Ca4CuZn (space group P4/mmm)
functional: r²SCAN
real part of the dielectric function at 633 nm: -11
imaginary dielectric function ε2(633 nm): 6.9